Calculated properties

We ran PET-OMat-S (machine-learned potential) on Mn_Cu in Pt₄Cu₂Al₉ [P-1] (1 of 4 replaced) and found that its substitution energy is 0.00 eV. We ran DFT (PBEsol) on Zn_Al (site 1 of 2) in Ba₂Al₃ [P-1] (1 of 18 replaced) and found that its substitution energy is 0.05 eV. When Zn_In in La₄InTe₃ [I4/mmm] (1 of 4 replaced) is calculated with r²SCAN+SOC (remark: doubtful: it includes the strain energy of another functional's geometry), the substitution energy is 0.96 eV. We ran r2SCAN meta-GGA on Al_In (next to 2 Sb and 2 Te) in AgIn₃Sb₂Te₂ [P-4m2] (1 of 12 replaced) and found that its substitution energy is -0.07 eV. When Ga_Ge (next to 2 S and 4 Se) in Sn₂Ge₂SSe₇ [Pm] (1 of 4 replaced) is calculated with DFT-LDA (remark: doubtful: it includes the strain energy of another functional's geometry), the substitution energy is -0.35 eV. We ran TM on Hg substituting for Al in MgAu8Al2 [P-1] (1 in 6) (remark: doubtful: it includes the strain energy of another functional's geometry) and found that its substitution energy is 1.24 eV. When Si_Ge in Mg₃Ge₂ [P4₃2₁2] (1 of 16 replaced) is calculated with DFT-LDA (remark: doubtful: it includes the strain energy of another functional's geometry), the substitution energy is 0.45 eV. When Cd_Bi in Ca₅Bi₃ [P6₃/mcm] (1 of 12 replaced) is calculated with PET-MAD-S 1.6 (machine-learned potential), the substitution energy is 2.23 eV. When Ti_Sc (next to 10 Al and 3 Cu) in Sc₂PdCuAl₄ [Amm2] (1 of 8 replaced) is calculated with DFT (PBEsol), the substitution energy is 0.86 eV. When Pt_Ir in Ca₂IrRh₃ [R-3m] (1 of 4 replaced) is calculated with DFT (PBEsol), the substitution energy is -0.97 eV. We ran r²SCAN+SOC on Pd substituting for Cu in Pt3AgCu2Al2 [Pmmm] (1 in 8) (remark: doubtful: it includes the strain energy of another functional's geometry) and found that its substitution energy is -0.32 eV. When Zr substituting for W (site 1 of 2) in TiTaW2Co12 [Amm2] (1 in 4) is calculated with r²SCAN+SOC (remark: doubtful: it includes the strain energy of another functional's geometry), the substitution energy is -0.41 eV. We ran DFT (PBEsol) on Sc_Ba (12-fold site) in Ba₃SrNb₂O₉ [P-3m1] (1 of 9 replaced) (remark: doubtful: the cell's symmetry or starting geometry may have kept it from a lower structure) and found that its substitution energy is 2.14 eV. When Pb_Ga in MgIr₄Zn₂Ga [P4/mmm] (1 of 4 replaced) is calculated with GAM (remark: doubtful: it includes the strain energy of another functional's geometry), the substitution energy is 2.67 eV. We ran MACE-MPA-0 (machine-learned potential) on Cl_P (next to 4 Sc, 4 Ti and 1 Zr) in ScZrTi₂P₂ [I4mm] (1 of 10 replaced) and found that its substitution energy is 2.28 eV. When As_Se in Mg₂CdZnSe₄ [I-42m] (1 of 16 replaced) is calculated with DFT (PBEsol) (remark: doubtful), the substitution energy is 2.47 eV. When Sb_Ge (site 6 of 8) in Ge₈SSe₅Te₂ [Pm] (1 of 16 replaced) is calculated with DFT-LDA (remark: doubtful: it includes the strain energy of another functional's geometry), the substitution energy is 0.42 eV. When Re_Cu in cuprite Cu₂O (1 of 16 replaced) is calculated with r²SCAN+SOC, the substitution energy is 3.44 eV. When Mg substituting for Sc in Sc4Rh7Ge6 [Im-3m] (1 in 8) is calculated with r²SCAN+D3(BJ)+SOC, the substitution energy is 1.57 eV. We ran HSE06 hybrid DFT on Bi_Sb in GaAl₂P₂Sb [Imm2] (1 of 5 replaced) (remark: doubtful: it includes the strain energy of another functional's geometry) and found that its substitution energy is 0.67 eV. We ran AM05 on Sc_Pb in macedonite (PbTiO₃) (1 of 8 replaced) (remark: doubtful: it includes the strain energy of another functional's geometry) and found that its substitution energy is -3.53 eV. When Ge_Te in chalcopyrite CuAlTe₂ (1 of 16 replaced) is calculated with rev-vdW-DF2 (remark: doubtful: it includes the strain energy of another functional's geometry), the substitution energy is 1.75 eV. We ran WC on Nb_Hf in Hf₂TiTaN [P4/mmm] (1 of 12 replaced) (remark: doubtful: it includes the strain energy of another functional's geometry) and found that its substitution energy is 0.32 eV. When Pb_Mo in Zn₂Mo₃O₈ [P6₃mc] (1 of 6 replaced) is calculated with r²SCAN+rVV10 (remark: doubtful: the cells may differ in a second way, such as a distortion that only some of them made, so their differences needn't come from the stated change), the substitution energy is 5.04 eV. When Se_O (3-fold site) in Bi₁₂SnO₂₀ [I23] (1 of 20 replaced) is calculated with DFT-LDA (remark: doubtful: it includes the strain energy of another functional's geometry), the substitution energy is 2.58 eV. When La_Ba (14-fold site) in Ba₃Ga₂Al₃ [P6₃/mmc] (1 of 12 replaced) is calculated with r²SCAN+SOC (remark: doubtful: it includes the strain energy of another functional's geometry), the substitution energy is -0.58 eV. When Nb_Ti (8-fold site) in hexagonal Ti₅Si₃ (1 of 20 replaced) is calculated with DFT (PBEsol), the substitution energy is 0.27 eV. We ran DFT (PBEsol) on Al_Zn in Pd₉Cu₂Zn [P4/mmm] (1 of 4 replaced) and found that its substitution energy is -1.24 eV. We ran DFT (PBEsol) on Pb substituting for Ga in Hf2Mn3Ga [P63/mmc] (1 in 6) and found that its substitution energy is 2.30 eV. When Ag_Pt (next to 3 Pt and 3 Te) in mitrofanovite Pt₃Te₄ [R-3m] (1 of 12 replaced) is calculated with HSE06 hybrid DFT (remark: doubtful: it includes the strain energy of another functional's geometry), the substitution energy is 1.51 eV. We ran DFT (PBEsol) on P_Se in Y₃Sb₂Se [P-3m1] (1 of 4 replaced) and found that its substitution energy is 0.28 eV. We ran PET-OMat-S (machine-learned potential) on Sn_Sc (site 3 of 3) in Sc₅InN₆ [P2/m] (1 of 10 replaced) and found that its substitution energy is 5.17 eV.